Computed values

- Ge-Si bond oxidation in an aqueous medium with H2O2 as the oxidizing agent (SiGe represented by a Ge(SiH3)(OH)F-SiH3 cluster), stepwise oxidation mechanism, 3 additional explicit waters, etchant concentration 1 mol/L: PBE0-D3(BJ)/SMD//B3LYP-D4 (remark: this method missed its lab check; no saddle was found, so a constrained structure stands in for it) free energy of activation from the separated reactants to the first transition state at 25 °C (Si–O bond formation with 2 hydrogen transfers) 67.8 kJ/mol
- defect-free freestanding 1H-MoS2 monolayer with one P atom on it: rev-vdW-DF2 on r²SCAN+rVV10 geometries (remark: barely checked against measurements; a lower state that displaces an atom of the sheet isn't counted) E(host) + E(free atom) − E(host + atom) at the lowest-energy site 0.95 eV
- gas-phase conversion of Ga(CH3)2F to Ga(CH3)F2 via protonolysis by HF with release of CH4: PW6B95-D3(BJ)//ωB97X-D3(BJ) heat of reaction ΔH at 298 K -103.0 kJ/mol
- a-InZnO (In:Zn = 1:2), H atom (of a hydroxyl; nearest O at 0.978 and 1.82 Å; its O has In at 2.12 Å (which has 6 O), In at 2.14 Å (6 O)) at interstitial H (charge +1; as a hydroxyl; nearest metals Zn at 2.3 Å, In at 2.5 Å, In at 2.6 Å, In at 2.8 Å and In at 2.9 Å): LAK on r²SCAN geometries (remark: such values missed their lab check, which had only other elements; a learned potential made the glass) nuclear quadrupole coupling constant C_Q of ²H 0.248 MHz, asymmetry parameter η of the electric field gradient tensor 0.07
- Si0.5Ge0.5(100) with Si–OH and Ge–H on every dimer, alternating between the two sides of the row, etch step (*Ge)2(*GeH)Si(OH) + H2O(g) → (*Ge)(*GeH)Si(OH)2 + *GeH (H2O breaking the Si-Ge back bond), Si center, neighbors before reaction O (1.66 Å), Ge (2.38 Å), Ge (2.39 Å) and Ge (2.46 Å), scission of the 2.39 Å bond, 1.22 nm² cell: HSE06-D3(BJ)//r²SCAN+rVV10 with a ωB97M-V cluster correction (remark: r2SCAN+rVV10 missed its lab check on barriers; one random arrangement of the alloy) activation barrier relative to the adsorbed reactants 1.54 eV, TS energy relative to isolated reactants 0.93 eV, reverse barrier 1.39 eV
- gaseous NbF3(OtBu), name: (tert-butoxo)trifluoroniobium: ωB97M-V//ωB97X-D3(BJ) (remark: not checked against measurements) electron affinity (adiabatic) 1.25 eV
- InGaZnO4 (indium gallium zinc oxide) [P2/m, no. 10], vacancy-nitrogen pair (V_Zn–N_O), cation-ordered model, O sublattice site surrounded by 2 Ga + 2 Zn at 1.99 Å on average, spin moment 1 μB at charge +2 and 2 μB at charge +1, higher-energy local minimum at charge +2: r2SCAN meta-GGA (remark: the same atoms are lower as another defect; this method missed its lab check) charge-state transition level (+/2+) referenced to the VBM 0.33 eV, charge-state transition level (+/2+) under the CBM 1.46 eV
- bare Co(0001) slab, surface Co atom (bonded to 9 Co, and to Zr of the adsorbate; 0.2 Å below the adsorbate-free surface's top heavy atom) beside intact adsorbed ZrCl4, surface coverage 1.19 nm⁻²: r²SCAN ΔSCF on r²SCAN+rVV10 geometries (remark: its lab check passed, but had no case like this; its calibration, in a metal, may not carry over; about the mean of a spin-split line) E_B(Co 2p3/2) (E_F = 0, calibrated to one experimental line) 778.52 eV
- β-Si3N4(0001) surface with 6.0 NH2 and 6.0 NH groups per nm², N atom (in a molecule with no bond to the surface; bonded to 2 C and Hf; accepting an H bond from N; one of 4 alike) of intact adsorbed Hf(NEtMe)4, surface coverage 0.67 nm⁻²: r²SCAN ΔSCF on r²SCAN+rVV10 geometries (remark: not checked against measurements) XPS chemical shift of N 1s referenced to N bonded to 2 C and one Hf in TEMAHf vapor -0.65 eV, initial-state term ΔE_init of the N 1s binding-energy shift from N with 2 C and one Hf as nearest neighbours in Hf(NEtMe)4 vapour 0.13 eV, screening contribution to the N 1s binding energy shift with respect to N bound to 2 C and Hf in gaseous TEMAH -0.78 eV
- a-InGaO (In:Ga = 1:5), O atom (bonded to 1 In and 2 Ga; 3.23 Å from the defect) at an O vacancy (charge 0; the missing O was bonded to 2 In and 2 Ga; nearest metals Ga at 1.0 Å, Ga at 2.2 Å, In at 2.2 Å, In at 2.8 Å and Ga at 3.2 Å): HSE06 on r²SCAN geometries (remark: such values missed their lab check; a learned potential made the glass) ¹⁷O QCC (C_Q) 5.96 MHz
- free-standing (010) slab of polar orthorhombic (Pca21) ZrO2 with 6 cation layers, top and bottom surfaces each with 2 adsorbed NH3 per 27 Å² cell, polar direction c: PBEsol on r²SCAN+rVV10 geometries (remark: not checked against measurements) γ_surf (mean of both faces, relative to the crystal and free NH3 at 0 K) 0.31 J/m2, energy above the monoclinic bulk (space group P21/c), with NH3 referenced to the free molecule at 0 K 138.5 meV per cation
- 4H-SiC [P63mc, no. 186], molybdenum at the silicon position, 4H phase, 1×10²⁰ defects/cm³ on Si k sites, +1 charge state, spin moment 1 μ_B each, excluding scattering by free carriers: r²SCAN + T-matrix and Boltzmann transport (remark: this method missed its lab check on dopants that give free carriers; the defect's scattering is probably a little low; leaves out scattering by the defect's spin or reorientation; rough, as its electronic state depends on the k-points) mean inverse phonon lifetime at 2 THz from defect-induced force-constant changes alone 0.24 ns⁻¹, mean inverse phonon lifetime at 3 THz from defect-induced force-constant changes alone 1.3 ns⁻¹, mean inverse phonon lifetime at 4 THz from defect-induced force-constant changes alone 4.6 ns⁻¹, mean inverse phonon lifetime at 6 THz from defect-induced force-constant changes alone 64 ns⁻¹, mean inverse phonon lifetime at 8 THz from defect-induced force-constant changes alone 120 ns⁻¹, mean inverse phonon lifetime at 12 THz from defect-induced force-constant changes alone 53 ns⁻¹
- gaseous PH2(NHtBu), name: (tert-butylamino)phosphine: G0W0@ωB97X-D3(BJ)//ωB97X-D3(BJ) (remark: not checked against measurements) vertical ionization energy from occupied level 13 (counted from the HOMO, degenerate levels as one) 20.2 eV, vertical ionization energy from occupied level 14 (counted from the HOMO, degenerate levels as one) 22.5 eV, vertical ionization energy from occupied level 15 (counted from the HOMO, degenerate levels as one) 24.7 eV, vertical ionization energy from occupied level 16 (counted from the HOMO, degenerate levels as one) 28.0 eV
- a-InZnO (In:Zn = 2:1), O atom (bonded to 3 In and 1 Zn; 3.69 Å from the defect) at interstitial H (charge -1; as H on metal; nearest metals In at 1.8 Å, In at 2.1 Å, In at 2.4 Å, Zn at 3.0 Å and Zn at 3.1 Å): LAK on r²SCAN geometries (remark: such values missed their lab check; a learned potential made the glass; usually not the lowest form at this charge) ¹⁷O QCC (C_Q) 3.86 MHz
- S_O substitutional defect near the interface of amorphous Al2O3 on 1L MoS2, at a depth of 6.6 Å in amorphous Al2O3 from interface 1, 3-fold coordinated by Al: r²SCAN+rVV10 (remark: one site in one model; a metastable level in HSE06; includes a wider rearrangement of the stack; the same calculation in HSE06 missed its lab check) E(+2/+1) − E_v, 1L-MoS2 1.19 eV
- tetragonal rutile SnO2, gallium at the tin position, q = +1, n_def = 1 × 10²⁰ cm⁻³, no scattering by free carriers: PBEsol (partly with r²SCAN force constants) + T-matrix and Boltzmann transport (remark: the same calculation in r2SCAN missed its lab check on dopants that give free carriers; the defect's scattering is probably a little low) lattice thermal conductivity perpendicular to the c axis at 300 K 23.2 W/m·K, phonon thermal conductivity parallel to the c-axis at T = 300 K 31.3 W/m·K
- an α-In2Se3-type monolayer of AlInS3 (S-Al-S-In-S from the bottom), the polar form is the one with its fourfold metal below, uniform polarization reversal at fixed lattice, at the transition state: r²SCAN+rVV10 (remark: not checked against measurements) distance from 6-fold coordinated aluminum to the nearest sulfur atom 2.34 Å, longest Al–S bond length (6-fold coordinated Al) 2.82 Å, distance from 4-fold coordinated indium to the nearest sulfur atom 2.41 Å, longest In–S bond length (4-fold coordinated In) 2.50 Å
- anatase (TiO2), nitrogen at the oxygen position, total magnetic moment 1 μB for q = +6 and 0 μB for q = +5, metastable configuration at q = +5: DD-r²SCAN (remark: it has rearranged away from the named sites; one charge is never the lowest (negative U); an unsure charge correction; from an extrapolated curve; such barriers missed their lab check, and real ones can be far lower) height of the crossing point above the initial-state minimum in the configuration coordinate diagram, electron capture at q = +6 0.01 eV
- HfO2 [Pca21], La on Hf's site next to Mg on Hf's site, charge 0, spin 1/2, about C1 symmetry, nucleus: O with 2 Hf at 2.03 Å and 1 La at 2.37 Å, 2.54 Å from the atom with the most spin: DD-PBE0 on HSE06 geometries (remark: the electron may be partly the host's own) ¹⁷O isotropic hyperfine coupling constant -12.8 MHz, axial component of the ¹⁷O hyperfine tensor, (A∥ − A_iso)/2 -14.8 MHz, integrated spin magnetization in the atom's Voronoi volume 0.086 electrons
- H2 adsorbed on Rh(111) precovered with 11.9 F per nm², 1.01 nm² cell: r²SCAN+rVV10//rev-vdW-DF2 (remark: the same calculation in rev-vdW-DF2 missed its lab check on clean surfaces; the slab's lower magnetic state isn't used) adsorption energy, with more negative values meaning stronger binding -0.44 eV
- α-quartz SiO2, lithium-nitrogen pair (Li_i–N_O), charge -1, spin 1/2, about C1 symmetry, nucleus: O with 2 Si at 1.60 to 1.66 Å, 1.66 Å from the atom with the most spin: HSE06 hybrid DFT (remark: this charge is never the stable one) ¹⁷O isotropic hyperfine coupling constant -74.4 MHz, axial component of the ¹⁷O hyperfine tensor, (A∥ − A_iso)/2 -3.24 MHz, C_Q(¹⁷O) -5.86 MHz, η_Q 0.12, integrated spin magnetization in the atom's Voronoi volume 0.034 electrons, local s-channel spin population (PAW-sphere projection) 0.008 electrons
- 6-layer stack of BN in Ab Bc Ab Bc Ca Bc stacking, stacking order: bottom → top, anions: uppercase: rev-vdW-DF2 (remark: not checked against measurements) site-averaged electrostatic potential difference φ_2 − φ_1 (layers indexed bottom to top) 157.0 mV, site-averaged electrostatic potential difference φ_3 − φ_2 (layers indexed bottom to top) -128.8 mV, site-averaged electrostatic potential difference φ_4 − φ_3 (layers indexed bottom to top) 136.7 mV, site-averaged electrostatic potential difference φ_5 − φ_4 (layers indexed bottom to top) 133.9 mV, site-averaged electrostatic potential difference φ_6 − φ_5 (layers indexed bottom to top) -157.1 mV
- a-GaZnO (Ga:Zn = 1:1), O atom (of a hydroxyl; neighbours Zn at 1.94 Å (which has 4 O), Zn at 2.08 Å (4 O), Zn at 2.20 Å (4 O); H at 0.968 Å; 0.97 Å from the defect) at interstitial H (charge +1; as a hydroxyl; nearest metals Zn at 2.3 Å, Zn at 2.4 Å, Zn at 2.4 Å, Zn at 2.6 Å and Ga at 3.6 Å): LAK ΔSCF on r²SCAN geometries (remark: a learned potential made the glass; without the cell's charged background, about 0.2 eV higher per unit of positive charge) O 1s BE shift vs. mean O BE of the defect-free film 1.83 eV
- the reaction tmeda* → CH3N(CH2)CH2CH2N(CH3)CH3* + H* on Al-terminated Ni2Al3(10-11), tmeda: tetramethylethylenediamine: rev-vdW-DF2 (remark: not checked against measurements) reaction energy with each species adsorbed separately -0.51 eV